Calculated properties

| compound | case | method | result |
|---|---|---|---|
| TiI4 + CH3CH2OH → Ti(CH3CH2O)I3 + HI protolysis transition state in the gas phase | along the singlet reaction coordinate | ωB97X-D3(BJ) | bond-breaking Ti···I distance 3.12 Å; Mayer bond order for the Ti-I bond being cleaved 0.43; bond-breaking H···O distance 1.35 Å; Mayer bond order for the H-O bond being cleaved 0.24; forming Ti–O bond length 1.85 Å; Mayer bond index for the forming Ti-O bond 0.82 |
| the gas-phase protolysis Ti(CH3CH(CH3)O)4 + HI → Ti(CH3CH(CH3)O)3I + CH3CH(CH3)OH | - | ωB97X-D3(BJ) | new Ti–I bond length in the first product 2.60 Å; Mayer bond order of the first product's new titanium–iodine bond 0.99; q_Hirshfeld(Ti) in product 1 0.50 e; H-O bond length in the second product (bond formed by the reaction) 0.96 Å; MBO(H–O) for the new bond in the second product 0.98 |
| the transition state of the gas-phase ligand exchange Ti(CH3)2I2 + Al(CH3)3 → Ti(CH3)3I + Al(CH3)2I | singlet path | ωB97X-D3(BJ) | bond-breaking Ti···I distance 2.95 Å; Mayer bond order for the Ti-I bond being cleaved 0.54; bond-breaking Al···C distance 2.16 Å; Mayer bond order for the Al-C bond being cleaved 0.60; forming Ti–C bond length 2.24 Å; Mayer bond index for the forming Ti-C bond 0.73 |
| the transition state of the gas-phase ligand exchange NbI5 + TiCl4 → NbClI4 + TiCl3I | singlet path, step 1 of 2 | ωB97X-D3(BJ) | distance between the Ti and I atoms that become bonded in the reaction 3.73 Å; Mayer bond order (MBO) of the Ti–I bond created during the reaction 0.07 |